DFT results

Ti-doped t-HfO₂ (P42/nmc, 6.25% Ti on cation sites) (in-plane cell vectors of the polar phase's (001) plane scaled by -2% biaxial strain, own orientation of lowest energy, one special quasi-random Hf₃₀Ti₂O₆₄ cell) was studied in r²SCAN+rVV10 (remark: this method missed its lab check; the tetragonal cell is distorted, and is tetragonal only on average), where its average clamped static dielectric constant equals 28.4, its static εr normal to the film (constant strain, C4 axis along the film normal) equals 18.3, its minimum principal value of the static relative permittivity tensor at fixed strain equals 18.2, its intermediate principal value of the clamped static dielectric tensor equals 30.2 and its highest principal component of the static clamped-strain permittivity equals 36.8. Within HSE, V-doped monoclinic HfO₂ (P21/c) with 12.5% of cation sites doped and charge-compensating cation vacancies on 3.12% of cation sites (cell and ions relaxed to zero stress, single Hf₂₇V₄O₆₄ SQS cell) is found to have an average clamped static dielectric constant of 19.5, a minimum principal value of the static relative permittivity tensor at fixed strain of 16.1, an intermediate principal value of the clamped static dielectric tensor of 20.1 and a highest principal component of the static clamped-strain permittivity of 22.4.